Simulation summary

## tetragonal RuPt (P4/mmm, #123), biaxially strained by -1.6% in the (001) plane
WC results
DOS near EF (about ±0.2 eV): 1.349 states/eV per atom
mean Fermi speed: 4.823 10⁵ m/s
average in-plane stress (tensile positive): -7.700 GPa

## Cd3SeTe2 (P-3m1), at 4.5 GPa
r²SCAN+rVV10 results
DOS near EF (about ±0.2 eV): 0.233 states/eV per atom

## orthorhombic ordered Sn0.5Ge0.25Si0.25 (Pmm2, #25), ε_biax = +2% in the (001) plane, all other strains zero
DFT-LDA results
remark: doubtful
DOS near EF (about ±0.2 eV): 0.076 states/eV per atom

## trigonal TaNb2N3 (P-3m1, #164), external pressure of 2.5 GPa
vdW-DF results
DOS near EF (about ±0.2 eV): 0.452 states/eV per atom

## tetragonal LaCo2As2 (I4/mmm, #139)
r2SCAN meta-GGA results
DOS near EF (about ±0.2 eV): 0.471 states/eV per atom
spin polarization around the Fermi energy: 1.02 %
maximum local spin moment: 0.977 μ_B

## orthorhombic PdNiGeSi (Pmn2_1, #31), shear strain of +0.75% between the [100] and [010] directions
GGA-PBE results
DOS near EF (about ±0.2 eV): 0.279 states/eV per atom
strain-induced change in total energy: 0.207 meV atom⁻¹
σ_shear: 0.621 GPa

## tetragonal ZrWSe5 (I4mm, #107), external pressure of 6 GPa
GGA-PBE results
remark: doubtful
DOS near EF (about ±0.2 eV): 0.527 states/eV per atom

## orthorhombic ZrPtSi2 (Pmc2_1, #26), under uniaxial strain of +2% in the [010] direction
GGA-PBEsol results
DOS near EF (about ±0.2 eV): 0.489 states/eV per atom
strain-induced change in total energy: 3.737 meV atom⁻¹
axial stress under uniaxial loading (tensile positive): 3.904 GPa